Computed values

compound, space group, theory, F_vib(50 K) [meV per atom], F_vib(100 K) [meV per atom], F_vib(200 K) [meV per atom], F_vib(298 K) [meV per atom], F_vib(600 K) [meV per atom], F_vib(1000 K) [meV per atom]
Na₄BiIn₃S₈, R3̄m, r²SCAN, 31, 27, 9, -21, -154, -391